First-principles data

| compound | space group | functional | result |
|---|---|---|---|
| ordered Na0.5Li1.5Bi | P63/mmc, hexagonal | a learned potential, on a structure that the potential relaxed and DFT didn't | MLIP-relaxed volume (no DFT relaxation) 22.77 Å³ per atom; MLIP formation energy (MLIP-relaxed structure, no DFT relaxation) -0.504 eV per atom; energy relative to competing phases from a machine-learning potential, on a geometry optimized with the potential but not with DFT 42 meV atom⁻¹ |
| Cu6P2Se | I4/mmm, tetragonal | PBEsol, quasi-harmonic to first order | orientationally averaged linear TEC α at T = 300 K (GGA-PBEsol) 17.3 ×10⁻⁶ K⁻¹; mean linear CTE (300–1000 K, PBEsol) 18.1 ×10⁻⁶ K⁻¹; mode-averaged Grüneisen parameter at 300 K calculated with the PBEsol functional 2.17; isochoric thermal pressure coefficient at 300 K calculated with the PBEsol functional 6.03 MPa/K |